Computed values

Formula  System  Method  Remark  Result
Si dangling bond with back-bonds to two Si and one Ge near the interface between the HfO₂/SiO₂ bilayer and Si₀.₇₅Ge₀.₂₅(001) pseudomorphic to Si  0.4 Å into the Si0.75Ge0.25 from interface 1, the upper (001) face of Si0.75Ge0.25 against SiO2, total charge 0, reaction: Si-H + HF → Si-F + H2  r2SCAN+rVV10  one path at one site in one model; not checked against measurements  initial-state energy relative to the isolated neutral passivated site and gas-phase HF -1.14 eV; transition-state energy relative to the isolated neutral passivated site and gas-phase HF 1.07 eV; product-state energy referenced to the isolated neutral passivated defect and gaseous HF -1.39 eV; ΔE_rxn (separated reactants → separated products) -1.03 eV
threefold-coordinated Si atom bonded to two Si and one O, close to the HfSiO₄/Si(001) interface  0.7 Å into the Si from interface 1, the upper (001) face of Si against HfSiO4, total charge 0, reaction: Si-H + HF → Si-F + H2  hybrid DFT (HSE06)  one path at one site in one model; not checked against measurements  initial-state energy relative to the isolated neutral passivated site and gas-phase HF 0.24 eV; transition-state energy relative to the isolated neutral passivated site and gas-phase HF 0.86 eV; product-state energy referenced to the isolated neutral passivated defect and gaseous HF -0.74 eV; ΔE_rxn (separated reactants → separated products) -1.07 eV
unsaturated Ge bond with Ge_2Si back-bonds near the SiO₂/Si₀.₂₅Ge₀.₇₅(001) interface, Si₀.₂₅Ge₀.₇₅ being strain-free  0.5 Å into the Si0.25Ge0.75 from interface 2, total charge 0, reaction: Ge-H + HF → Ge-F + H2  DFT (r2SCAN)  one path at one site in one model; not checked against measurements  initial-state energy relative to the isolated neutral passivated site and gas-phase HF -0.18 eV; transition-state energy relative to the isolated neutral passivated site and gas-phase HF 1.40 eV; ΔE_rxn (separated reactants → separated products) -0.33 eV